{"formula": "CsCl2", "sg": "P42/nmc", "xc": "r²SCAN", "volumetric mass density [g/cm^3]": 2.82, "formation energy ΔEcp relative to the most competing phases [meV per atom]": 54, "cohesive energy (E_coh) [eV/atom]": 2.62}
{"formula": "cubic potassium hexafluorochromate(IV)", "xc": "r2SCAN+U fit to orders", "magnon bandwidth from energy mapping [meV]": 1, "Curie–Weiss temperature ΘCW from exchange parameters fitted to magnetic orderings [K]": 1, "spin-wave stiffness constant from a fit to the energies of magnetic configurations [meV Å²]": 2}